Within RPBE + harmonic transition-state theory on rescaled r2SCAN geometries and vibrations, O migration by the interstitial mechanism in WC (P-6m2) (in the slowest direction, within the (001) plane) (remark: not checked against measurements; a lower path may have been missed; most of the impurity would be trapped at vacancies, so a measured diffusivity would be lower) is found to have a log10 of the diffusion coefficient in m²/s at 100 °C of -42.7, a log10 of the diffusion coefficient in m²/s at 400 °C of -26.2, a log10 of the diffusion coefficient in m²/s at 800 °C of -18.5, an activation energy for diffusion from the Arrhenius slope at 400 °C of 2.75 eV and a base-10 logarithm of the Arrhenius prefactor for diffusion in m²/s at 400 °C of -5.6.
An O atom (bonded to 3 In; 2.73 Å from the defect) at an O vacancy holding two H (charge 0; as two H on metals; the missing O was bonded to 3 In; nearest metals In at 1.9 Å, In at 2.1 Å, In at 2.1 Å, In at 3.7 Å and In at 3.7 Å) in amorphous In-Ga-O with In:Ga = 3:1 was studied in LAK on r2SCAN geometries (remark: such values missed their lab check; a learned potential made the glass), where its ¹⁷O quadrupole coupling constant (C_Q) equals -2.68 MHz.
An O atom (bonded to 4 Zn; 3.86 Å from the defect) at interstitial H (charge -1; as a hydroxyl; nearest metals Zn at 2.4 Å, Ga at 2.5 Å, Zn at 2.5 Å, Zn at 2.5 Å and Ga at 3.0 Å) in amorphous Ga-Zn oxide (Ga:Zn = 1:2) was studied in LAK on r2SCAN geometries (remark: such values missed their lab check; a learned potential made the glass; metals trap two of the electrons, and in HSE06 such forms are almost never as stable as charge +1), where its ¹⁷O quadrupole coupling constant (C_Q) equals -1.58 MHz.
splitting of CH3C(O)2CHC(CH3)O* into co-products CH3C(CH)O* and CH3C(O)O* on the (111) face of nickel was studied in optB88-vdW//rev-vdW-DF2 (remark: the same calculation in rev-vdW-DF2 missed its lab check), where its reaction barrier measured from the adsorbed reactant equals 0.25 eV.
Ga on Si's site next to In on Si's site in diamond cubic Si (Fd-3m) (charge -1, spin 1/2, about C3v symmetry, nucleus: Si with 3 Si at 2.33 to 2.34 Å and 1 In at 2.52 Å, 4.2 Å from the atom with the most spin, mean of 3 alike) was studied in hybrid DFT (HSE06), where its ∫(ρ↑ − ρ↓) dV over the atom's Voronoi cell equals 0.031 electrons, its local s-channel spin population (PAW-sphere projection) equals 0.001 electrons, its local p-channel spin population (PAW-sphere projection) equals 0.009 electrons and its d contribution to the site's PAW-sphere spin magnetisation equals 0.002 electrons.
A Cu-on-Cd substitution in cadmoselite (CdSe) (μ_i = μ_i(pure element) for every species) was studied in r2SCAN+rVV10 with HSE06 band edges + a polaron self-interaction correction (remark: not checked against measurements), where its formation energy (E_F = E_g/2) equals 1.57 eV and its most stable charge state with the Fermi level at midgap equals 0.00 e.
Within r2SCAN+rVV10, a full inhibitor layer of butylsilane (bound by SiH3(nBu) → SiC4H11* + ½ H2) on Cu (111), bare (surface cell area 1.48 nm², 6.1 molecules nm⁻²) (remark: a denser layer of further products may form) is found to have a maximum opening diameter after the weakest-bound molecule is lost of 2.9 Å, a fractional surface coverage by the molecules' van der Waals spheres of 1, a largest opening diameter of 0.0 Å and an average adsorbate height above the surface (to the top atom of each molecule) of 8.2 Å.
Within r2SCAN-D4/SMD//B3LYP-D4 with no outer waters, the aqueous conversion of [FeCl3(OH)]⁻ (tetrahedral, sextet) to [FeCl3(OH)(H2O)]⁻ (trigonal bipyramidal, sextet) (balanced with H2O(l)) (remark: not checked against measurements) is found to have a standard Gibbs free energy change at 25 °C of 21.1 kJ/mol.
cyclo[C(C(C)(CH3))CHCHC(CO)CHCH]* → cyclo[C(C(C)(CH3))CHCHC(C)CHCH]* + O* on Ru(10-11) was studied in harmonic transition-state theory on rev-vdW-DF2 (remark: this method missed its lab check on barriers), where its log10 of the forward rate coefficient in s⁻¹ at 200 °C equals 2.5, its log10 of the forward rate coefficient in s⁻¹ at 300 °C equals 4.4, its log10 of the forward rate coefficient in s⁻¹ at 400 °C equals 5.7 and its common logarithm of the rate constant of the back reaction in s⁻¹ per site, at 300 °C and unit coverages equals -0.8.
the gas-phase electron-impact dissociative ionization e + CH2I2 → CH2I⁺ + I + 2e was studied in CCSD(T)//ωB97X-D3(BJ), where its E_th (thermochemical, 0 K) equals 10.36 eV.
The reaction [C3H8N]* + HfCl4 → Cl* + [C3H8N]HfCl3* at a full inhibitor layer of trimethylamine (bound by NMe3 → C3H8N* + ½ H2; 3.4 per nm²) on W (110), bare (1.48 nm² supercell) was studied in rev-vdW-DF2//r2SCAN+rVV10 (remark: not checked against measurements; a product has no bond to the surface, and might desorb), where its ΔE_rxn (separated reactants → adsorbed products) equals -0.55 eV.
Within transition-state theory on ωB97M-V//PBE0-D3(BJ), the gas-phase reaction SiMe3(OtBu) → SiMe3(OH) + Me2C=CH2 (remark: not checked against measurements) is found to have a log10[k∞(200 °C)/s⁻¹] of -12.7, a log10[k∞(300 °C)/s⁻¹] of -8.0 and a log10[k∞(400 °C)/s⁻¹] of -4.7.
Within rev-vdW-DF2//r2SCAN+rVV10, the reaction O-H* + RuCp2 → O-Ru(C5H5)* + CpH (RuCp2 = bis(cyclopentadienyl)ruthenium) on amorphous WO3 slab with a surface OH density of 4.1 per nm², modeling the native oxide on tungsten (1.46 nm² supercell) (remark: not checked against measurements; one patch of a glass that a learned potential made) is found to have a ΔE_rxn (separated reactants → adsorbed products) of 0.01 eV.
The reaction OH(surface) + HCl(g) → Cl(surface) + H2O(g) on hydroxylated α-Al2O3(0001) with 15.3 bridge-bonded OH per nm², in which 15.3 OH per nm² have been substituted by Cl (1.37 nm² surface cell) was studied in HSE06//r2SCAN+rVV10 (remark: not checked against measurements; a rebuilt layer, which a real surface needn't reach), where its average reaction energy from zero to this coverage equals 0.49 eV and its coverage-averaged reaction energy, 10.2 nm⁻² → this coverage equals 0.87 eV.
Within DFT (r2SCAN), the fluorine-on-oxygen substitutional defect in InGaZnO4 (amorphous) (where the host O had one 1.82 Å bond to Ga and two bonds to In of 2.10 and 2.11 Å) (remark: a learned potential made the glass; not checked against measurements; one site in one model) is found to have an energy of reaction of ½F2 with the oxygen vacancy of charge 0 to give a filled site of charge +1 (Fermi level at the bottom of the conduction band, negative if energetically favourable) of -5.09 eV and an energy of reaction of ½F2 with the oxygen vacancy of charge +2 to give a filled site of charge +1 (Fermi level at the bottom of the conduction band, negative if energetically favourable) of -4.84 eV.
Within ωB97M-V/SMD//B3LYP-D4 with no outer waters, [Ti(SO4)2(H2O)4] in water (pentagonal bipyramidal, singlet, ligand bound by 3 sulfuryl O; ligand, in any protonation state: sulfate) is found to have a lowest Wiberg bond order from Ti to the ligand's sulfuryl O of 0.59, a highest Wiberg bond order from Ti to the ligand's sulfuryl O of 1.02, a minimum Ti–water Wiberg bond order of 0.37 and a largest Wiberg index between titanium and any aqua ligand of 0.42.
Within r2SCAN+SOC + Boltzmann transport with a constant mean free path, B2 YAg (at the r2SCAN equilibrium geometry) (remark: the same calculation in r2SCAN missed its lab check) is found to have an ordinary low-field Hall coefficient R_H at 295 K (negative for electrons) of 1.14 ×10⁻¹⁰ m³/C.
Within r2SCAN+rVV10, MoO2Cl2 on Si0.5Ge0.5(100)-(2×1):H, one H on every dimer atom (coverage 0.82 per nm², reacted: split into MoOHCl2 (with H from the surface, on Ge) and O (on Si), 1 Mo-O bond opened) (remark: not checked against measurements; one random arrangement of the alloy; other products may be lower) is found to have an energy of reactive adsorption from the gas phase, negative for exothermic adsorption of -1.14 eV.
Within r2SCAN + T-matrix and Boltzmann transport, a N-on-O substitution in cubic In2O3 (neutral charge state with 1 unpaired electron) (remark: this method missed its lab check; leaves out scattering by the defect's spin or reorientation) is found to have a k_L (300 K, defect conc. 1e17 cm⁻³) of 13.4 W/(m K), a κ_ph (T = 300 K, n_def = 1 × 10¹⁸ cm⁻³) of 13.4 W/(m K), a lattice thermal conductivity (LTC) with 1 × 10^19 defects/cm^3 at T = 300 K of 13.3 W/(m K), a 300 K lattice thermal conductivity at a defect density of 1E20 cm-3 of 12.6 W/(m K) and a phonon heat conductivity for 1 × 10²¹ defects per cubic centimeter at 300 K of 9.46 W/(m K).
Within r2SCAN+rVV10, the reaction Zr-O + H2O → Zr-OH + H-O of one molecule with one Zr-O bond in amorphous ZrO2 (at one 2.02 Å bond picked as typical, with the attacked Zr bonded to 7 O, and the leaving O to 3 Zr at angles of 107° and 145° to the bond, with the molecule beside it, before it reacts) (remark: a learned potential made the glass; other bonds change too) is found to have a distance between the attacked Zr and the leaving O of 2.09 Å, a distance of the molecule's oxygen atom from the attacked zirconium atom of 3.14 Å, a d(O_molecule–H_transferred) of 1.01 Å and an interatomic distance between the departing O and the migrating H of 1.52 Å.
Within DD-PBE0 on HSE06 geometries, Ni on Si's site in 4H-SiC (P63mc) (4H polytype, charge +1, spin 1/2, on the hexagonal site of Si, about Cs symmetry, nucleus: Si with 4 C at 1.87 to 1.90 Å, 3.13 Å from the atom with the most spin) (remark: the isotropic part lacks core polarization) is found to have an isotropic part of the ²⁹Si hyperfine tensor of -14.0 MHz and a ²⁹Si anisotropic hyperfine parameter b (with A∥ = a + 2b) of -1.96 MHz.
Ti(C2H5)F3 adsorbed on the (110) facet of Al3Ti with Al as the terminating layer was studied in rev-vdW-DF2, where its minimum Ti(ads)-Ti(surf) bond distance equals 2.64 Å, its shortest interfacial Ti–Al bond, adsorbate Ti to surface Al equals 2.76 Å, its shortest interfacial C–Al bond, adsorbate C to surface Al equals 2.20 Å, its shortest interfacial F–Al bond, adsorbate F to surface Al equals 1.86 Å, its intra-adsorbate Ti–C bond length equals 2.34 Å and its intra-adsorbate Ti–H bond length equals 2.08 Å.
Zn(C2H5)2 adsorbate on the bare Ti(0001) surface (not dissociated, surface concentration 0.84E14 cm-2) was studied in r2SCAN+rVV10 (remark: the slab's magnetism is unchecked; the slab's magnetism is probably much exaggerated; at best metastable, as a reacted form is lower in r2SCAN+rVV10), where its surface deformation energy equals 0.83 eV, its energy cost of distorting the adsorbate from its free geometry to its adsorbed geometry equals 1.31 eV, its interaction energy of the strained adsorbate and surface in the distortion/interaction analysis equals -4.03 eV and its nonlocal dispersion component of E_ads equals -0.46 eV.
Within rev-vdW-DF2, Cl atom adsorbed on the Al-terminated Al3Ta(110) surface is found to have a shortest interfacial Cl–Al bond, adsorbate Cl to surface Al of 2.41 Å.
Within transition-state theory on HSE06-D3(BJ)//r2SCAN+rVV10, the reaction O-Ru(EtCp)* + H2O → O-Ru(OH)* + EtCpH (co-reactant's ligand exchange; following O-H* + Ru(EtCp)(dmpd) → O-Ru(EtCp)* + Hdmpd; the grafted Ru is bonded to one O and one OH of the surface; dmpd = 2,4-dimethylpentadienyl) on alpha-cristobalite SiO2 (101) surface, single silanol coverage 4.9 /nm² (1.63 nm² surface cell) (remark: r2SCAN+rVV10 missed its lab check on barriers; a lower path may exist; a spin crossing wasn't calculated; the products lie above the transition state) is found to have a base-10 logarithm of the per-site rate (s⁻¹, per free site) of barrier crossing from the gas at 1 Torr and 100 °C of -3.4, a base-10 logarithm of the per-site rate (s⁻¹, per free site) of barrier crossing from the gas at 1 Torr and 200 °C of -2.5, a base-10 logarithm of the per-site rate (s⁻¹, per free site) of barrier crossing from the gas at 1 Torr and 300 °C of -1.9, a base-10 logarithm of the per-site rate (s⁻¹, per free site) of barrier crossing from the gas at 1 Torr and 400 °C of -1.5, a log10 of the rate constant in s⁻¹ from the adsorbed state at 100 °C of -3.0 and a log10 of the rate constant in s⁻¹ from the adsorbed state at 200 °C of 0.1.
Within LAK on r2SCAN geometries, Ge:Tl (Fd-3m, [Tl] = 3.4×10²⁰ cm⁻³, 0.781% of Ge sites) (neutral dopants arranged periodically, fixed undoped r2SCAN cell, without spin-orbit interaction, E_c evaluated at L) (remark: not checked against measurements) is found to have a penetration of the Fermi level into the valence band of 0.198 eV and a Fermi level position below the conduction band minimum of 0.855 eV.
Within rev-vdW-DF2, SiIN(C(CH3)(NCH3))(CH3) adsorbed on Ru/Si-terminated CsCl-type RuSi(110) is found to have a net adsorbate charge (Bader partitioning of the electron density) of -0.10 e, a work function change upon adsorption at one adsorbate per 0.97 nm² of -1.14 eV and a highest harmonic vibrational frequency of the adsorbate of 3089 cm^-1.
An O atom (bonded to 3 In and 1 Zn; 3.29 Å from the defect) at an O vacancy holding one H (charge -1; as H on metal; the missing O was bonded to 3 In and 1 Zn; nearest metals Zn at 1.8 Å, In at 1.8 Å, In at 2.2 Å, Zn at 2.9 Å and In at 3.2 Å) in amorphous In-Zn-O with In:Zn = 2:1 was studied in HSE06 on r2SCAN geometries (remark: such values missed their lab check; a learned potential made the glass; it may ionize in a larger cell; metals trap two of the electrons, and in HSE06 such forms are almost never as stable as charge +1), where its ¹⁷O quadrupole coupling constant (C_Q) equals -1.19 MHz.
Co in an interstitial position in Hf (P63/mmc, hexagonal) was studied in DFT (r2SCAN) (remark: not checked against measurements), where its heat of solution of Co from bulk cobalt equals 1.46 eV.
ScSi (Cmcm, orthorhombic) (stoichiometric compound) was studied in r2SCAN + transition-state theory with r2SCAN vibrations (remark: this method missed its lab check on diffusion in compounds; a lower path may exist), where its activation energy for net-transport (non-tracer) diffusion of Si along the c axis at 300 °C equals 2.81 eV, its log10 of the mass-transport (non-tracer) diffusion coefficient of Si along the c axis in cm²/s at 100 °C equals -39.2, its log10 of the mass-transport (non-tracer) diffusion coefficient of Si along the c axis in cm²/s at 300 °C equals -26.0, its log10 of the mass-transport (non-tracer) diffusion coefficient of Si along the c axis in cm²/s at 400 °C equals -22.3, its c-axis diffusion prefactor D_0 for net mass transport of Si (non-tracer) equals 0.05 cm²/s and its V_a of D_Si parallel to the c-axis (net-transport diffusivity, not tracer) equals 0.84 atomic volumes.
Within a collision-limit estimate on PBE0-D3(BJ), the gas-phase reaction Cr(acnac)3 → Cr(acnac)2 + acnac (acnac: 4-methylamino-3-penten-2-onato) (remark: not checked against measurements) is found to have a log₁₀ of the upper-bound high-pressure-limit rate coefficient in s⁻¹ at 200 °C of -9.3, a log₁₀ of the upper-bound high-pressure-limit rate coefficient in s⁻¹ at 300 °C of -3.8 and a log₁₀ of the upper-bound high-pressure-limit rate coefficient in s⁻¹ at 400 °C of 0.0.
Within PBEsol + Boltzmann transport with electron-phonon scattering, Li3Pd (Fm-3m, cubic) (remark: the same calculation in r2SCAN missed its lab check on Hall coefficients for a constant mean free path) is found to have an ordinary low-field Hall coefficient R_H at 295 K (negative for electrons) of 0.827 ×10⁻¹⁰ m³/C and a Hall mobility limited by electron-phonon scattering at T = 295 K of 8.3 cm²/(V s).